| Compound | Symmetry | Method | V/N [A^3/atom] |
|---|---|---|---|
| NaSbSe2 | R3m | r2SCAN-L | 26.2 |